First-principles data

[RPA@r²SCAN] SnSr3S in Pm-3m: formation energy = -1.2 eV/atom